DFT results

With r2SCAN+rVV10, we obtain for the Pb$_3$O$_2$(OH)$_2$(101) surface (P-42$_1$c, tetragonal) (against: GaAs) a semilocal ionisation energy of 4.95 eV and a semilocal electron affinity of 1.81 eV.
Calculations on KNa$_2$BiO$_4$ (C2/m, monoclinic) with r2SCAN+rVV10 yield a density of 5.20 g/cm³, an energy above competing phases of 47 meV/atom and a cohesive energy of 3.64 eV/atom.
With HSE06, we obtain for Zn$_2$PCl (P4$_1$2$_1$2, tetragonal) a formation energy of -0.66 eV per atom.
Calculations on WSb2O6 (P21/c) with r2SCAN yield a density of 6.76 g/cm³, an energy above competing phases of -21 meV/atom and a cohesive energy of 5.18 eV/atom. Experiment gives WSb2O6 (tungstibite, P21212) a density of 6.9 g/cm³ (single crystal).
With r2SCAN, we obtain for K2CuNbOTe3 (P21/c) a formation energy of -1.16 eV per atom.
Calculations on the Ag$_2$MoO$_4$(010) surface (Pnma, orthorhombic) (slab: large) with the study of adsorption in HSE06 (starting from r2SCAN+rVV10's structures) yield an adsorption energy of H2O by HSE06 of -0.52 eV.
Calculations on CuScTiSe$_2$S$_2$ (P4$_1$22, tetragonal) with r2SCAN yield a volume of 20.3 Å³ per atom.
With r2SCAN, we obtain for the Mo$_2$GeC(20-23) surface (P6$_3$/mmc, hexagonal) a surface energy of 1.68 J/m².
Calculations on Be$_4$ThN$_4$ (Cmmm, orthorhombic) with r2SCAN yield a density of 6.24 g/cm³ and a cohesive energy of 5.81 eV/atom.
Calculations on Sr$_8$Au$_2$Se$_7$ (R-3m, rhombohedral) with r2SCAN+rVV10 yield a theoretical band gap of 0.76 eV.
Calculations on FeCoSn2 (P2/m) with r2SCAN yield a bulk modulus of 107 GPa.
Calculations on the La$_2$MgTiO$_6$(100) surface (P2$_1$/c, monoclinic) with r2SCAN yield a surface energy of 1.32 J/m².